Computed values

| crystal | symmetry | method | result | measured |
|---|---|---|---|---|
| Tl4Ti3F13 | I-4m2 | r²SCAN+U | volumetric mass density 5.81 g/cc; energy above the convex hull of competing phases 40 meV per atom | - |
| Lu4Fe3O12 | C2/m | r2SCAN meta-GGA | volumetric mass density 8.22 g/cc; energy above the convex hull of competing phases -5 meV per atom; crystal binding energy relative to isolated atoms 6.17 eV/atom | - |
| Rb2Ag2CrS4 | Ibam | r²SCAN+rVV10 | volumetric mass density 4.33 g/cc; energy above the convex hull of competing phases 36 meV per atom; crystal binding energy relative to isolated atoms 3.51 eV/atom | - |
| LiHB2O4 | Pc | DFT (PBE) | volumetric mass density 2.63 g/cc; energy above the convex hull of competing phases 79 meV per atom; crystal binding energy relative to isolated atoms 5.70 eV/atom | - |
| Li2SiAs2 | I-42d | r2SCAN meta-GGA | volumetric mass density 3.26 g/cc; crystal binding energy relative to isolated atoms 3.25 eV/atom | - |
| Fe2IrTcO8 | P2 | r2SCAN meta-GGA | volumetric mass density 7.12 g/cc; energy above the convex hull of competing phases 57 meV per atom; crystal binding energy relative to isolated atoms 5.17 eV/atom; density of states at the Fermi level 0.19 per eV per atom | - |
| ScMgNi4 | R-3m | DFT (PBE) | volumetric mass density 6.22 g/cc; energy above the convex hull of competing phases 36 meV per atom; crystal binding energy relative to isolated atoms 4.50 eV/atom; density of states at the Fermi level 1.01 per eV per atom | - |
| Tl2PbO2 | Pna21 | r²SCAN+rVV10 | volumetric mass density 9.56 g/cc; energy above the convex hull of competing phases 29 meV per atom; crystal binding energy relative to isolated atoms 3.59 eV/atom | - |
| Ti2NiAl3 | P63/mmc | r2SCAN meta-GGA | volumetric mass density 4.40 g/cc; energy above the convex hull of competing phases -3 meV per atom; crystal binding energy relative to isolated atoms 4.68 eV/atom; density of states at the Fermi level 0.55 per eV per atom | - |
| KTi2VO6 | Cmcm | r²SCAN+rVV10 | volumetric mass density 3.58 g/cc; energy above the convex hull of competing phases 15 meV per atom; crystal binding energy relative to isolated atoms 6.31 eV/atom | - |
| cotunnite-type SrCl2 | - | DFT (PBE) | volumetric mass density 3.28 g/cc; energy above the convex hull of competing phases 26 meV per atom; crystal binding energy relative to isolated atoms 4.00 eV/atom | SrCl2 (Fm-3m): density 3.05 g/cm³ (288 to 298 K), cohesive energy 295.2 kcal/mol |
| PdBiSb | P213 | r2SCAN meta-GGA | volumetric mass density 9.86 g/cc; energy above the convex hull of competing phases 25 meV per atom; crystal binding energy relative to isolated atoms 3.24 eV/atom; density of states at the Fermi level 0.35 per eV per atom | - |